DFT results

With PBEsol ΔSCF on r2SCAN+rVV10 geometries, we obtain for a Mo atom (in Cl2Mo; bonded to 2 Cl, and to 3 Ta of the surface) of reacted MoCl5 (split into Cl2Mo (on Ta) and 3 × Cl (on Ta)) on bare θ-TaN(0001), ending in Ta (coverage 1.12 per nm²) (remark: its lab check passed, but had no case like this; the surface is metastable, as it has a lower form; its calibration, in a metal, may not carry over; other products may be lower; less sure for a transition metal in a compound) an EB(Mo 3d5/2) (EF = 0, calibrated to one experimental line) of 227.26 eV.
With HSE06 ΔSCF on r2SCAN+rVV10 geometries, we obtain for a Mo atom (bonded to 6 F, and to As of the surface) of intact adsorbed MoF6 on bare GaAs(110) (coverage 0.74 per nm²) (remark: its lab check passed, but had no case like this; its calibration, in a metal, may not carry over; less sure, as electrons probably drifted into a level that the hole pulls down; functionals disagree widely; less sure for a transition metal in a compound) a Mo 3d5/2 binding energy (referenced to the vacuum level of the adsorbate-free surface, calibrated to one measured line) of 238.41 eV.
Calculations on a surface Mo atom (bonded to 10 Mo, and to O of the adsorbate; 0.1 Å above the adsorbate-free surface's top heavy atom; one of 2 alike) beside intact adsorbed BuPO3H2 on pristine molybdenum (110) substrate (coverage 0.65 per nm²) with RPBE ΔSCF on r2SCAN+rVV10 geometries (remark: its lab check passed, but had no case like this) yield an EB(Mo 3d5/2) (EF = 0, calibrated to one experimental line) of 227.76 eV and a ΔBE(Mo 3d5/2) vs. the substrate peak of -0.14 eV.
Calculations on a Mo atom (bonded to 6 F, and to O of the surface) of intact adsorbed MoF6 on hydroxyl-terminated beta-Ga₂O₃ (010) surface carrying 5.8 OH/nm² at terminal sites and 5.8 OH/nm² at bridging sites (coverage 0.73 per nm²) with HSE06 ΔSCF on r2SCAN+rVV10 geometries (remark: its lab check passed, but had no case like this; its calibration, in a metal, may not carry over; at best metastable, as a reacted form is lower; a bond of the surface opens; less sure, as electrons probably drifted into a level that the hole pulls down; functionals disagree widely; less sure for a transition metal in a compound) yield a Mo 3d5/2 binding energy (referenced to the vacuum level of the adsorbate-free surface, calibrated to one measured line) of 241.22 eV.
With PBEsol ΔSCF on r2SCAN+rVV10 geometries, we obtain for a Mo atom (in C5MoO5; bonded to 4 C and O, and to 2 Pt of the surface) of reacted Mo(CO)6 (split into C5MoO5 (on Pt) and CO (on Pt)) on pristine platinum (111) substrate (coverage 0.94 per nm²) (remark: its lab check passed, but had no case like this; its calibration, in a metal, may not carry over; other products may be lower; less sure for a transition metal in a compound) an EB(Mo 3d5/2) (EF = 0, calibrated to one experimental line) of 227.69 eV.
Calculations on a Mo atom (in ClMoO2; bonded to 2 O and Cl, and to Si of the surface) of reacted MoO2Cl2 (split into ClMoO2 (on Si) and Cl (on Si)) on bare silicon (111) in the adatom and rest-atom (2×2) reconstruction (coverage 0.65 per nm²) with PBEsol ΔSCF on r2SCAN+rVV10 geometries (remark: its lab check passed, but had no case like this; the real surface's full reconstruction is left out; its calibration, in a metal, may not carry over; other products may be lower; less sure, as electrons probably drifted into a level that the hole pulls down; about the mean of a spin-split line; less sure for a transition metal in a compound) yield a Mo 3d5/2 binding energy (referenced to the vacuum level of the adsorbate-free surface, calibrated to one measured line) of 233.76 eV.
Calculations on a Mo atom (in ClMoO2; bonded to 2 O and Cl, and to O of the surface) of reacted MoO2Cl2 (split into ClMoO2 (on O and Y) and Cl (on Y)) on fluorinated bixbyite Y₂O₃(111) slab with 3.1 bridge-site F atoms per nm² of surface (coverage 0.52 per nm²) with r2SCAN ΔSCF on r2SCAN+rVV10 geometries (remark: its lab check passed, but had no case like this; its calibration, in a metal, may not carry over; other products may be lower; less sure, as electrons probably drifted into a level that the hole pulls down; functionals disagree widely; less sure for a transition metal in a compound) yield a Mo 3d5/2 binding energy (referenced to the vacuum level of the adsorbate-free surface, calibrated to one measured line) of 237.33 eV.
With r2SCAN ΔSCF on r2SCAN+rVV10 geometries, we obtain for a Mo atom (bonded to 6 C) of intact adsorbed Mo(CO)6 on amorphous HfO₂ with 6.7 F atoms/nm² (coverage 0.84 per nm²) (remark: its lab check passed, but had no case like this; one small patch, and a learned potential made the glass; the surface is metastable, as it has a lower form; its calibration, in a metal, may not carry over; less sure for a transition metal in a compound) a Mo 3d5/2 binding energy (referenced to the vacuum level of the adsorbate-free surface, calibrated to one measured line) of 234.80 eV.